DFT results

When ZnTeO<sub>4</sub> (space group Pnc2) is calculated with DFT (r2SCAN), the principal EFG component V<sub>zz</sub> at the Zn site is -3.55 ×10²¹ V/m², the EFG asymmetry parameter η at the Zn site is 0.26, the unsigned quadrupole coupling constant (QCC) of Zn is 10.5 MHz, the highest nuclear quadrupole resonance frequency of zinc is 3.10 MHz, the principal EFG component V<sub>zz</sub> at the Te site is -25.8 ×10²¹ V/m² and the EFG asymmetry parameter η at the Te site is 0.07.